formula & case & functional & remark & result \\
\hline
AlMe3 adsorbed on GaN(0001), with three Cl for every four top Ga atoms & molecularly adsorbed at 0.95 per nm² & r2SCAN+rVV10 & the slab has an unscreened polarization field; at best metastable, as a reacted form is lower in r2SCAN+rVV10; a bond of the surface opens & shortest Al_ads–Cl_surf bond distance 2.34 Å; shortest C_ads–Ga_surf bond distance 1.99 Å; largest Δd(Al-C) on adsorption 0.300 Å; largest Δd(C-H) on adsorption -0.010 Å \\
AlMe3 adsorbed on chlorinated α-Al2O3(0001), with 5.1 terminal Cl and 5.1 bridging OH per nm² & molecularly adsorbed at 0.73 per nm² & r2SCAN+rVV10 & at best metastable, as a reacted form is lower in r2SCAN+rVV10 & shortest Al_ads–Cl_surf bond distance 2.64 Å; largest Δd(Al-C) on adsorption 0.041 Å \\
AlCl3 adsorbed on Cu(100), with half a layer of Cl in fourfold hollows (c(2×2)) & coverage 0.99 per nm², intact & rev-vdW-DF2 & - & shortest Al_ads–Cl_surf bond distance 2.47 Å \\
AlMe2Cl adsorbed on chlorinated monoclinic HfO2(-111), with 2.3 terminal Cl and 6.9 bridging Cl per nm² & molecularly adsorbed at 0.76 per nm² & r2SCAN+rVV10 & - & shortest Al_ads–Cl_surf bond distance 2.46 Å; largest Δd(Al-Cl) on adsorption 0.056 Å; largest Δd(Al-C) on adsorption 0.011 Å \\
AlEt3 adsorbed on Ge(100)-(2×1), with one Cl on each dimer atom & molecularly adsorbed at 0.78 per nm² & r2SCAN+rVV10 & at best metastable, as a reacted form is lower in r2SCAN+rVV10 & shortest Al_ads–Cl_surf bond distance 2.76 Å; largest Δd(Al-C) on adsorption 0.015 Å \\
AlCl3 adsorbed on Si(100)-(2×1), with one Cl on each dimer atom & coverage 0.85 per nm², intact & r2SCAN+rVV10 & - & shortest Al_ads–Cl_surf bond distance 2.56 Å; largest Δd(Al-Cl) on adsorption 0.024 Å \\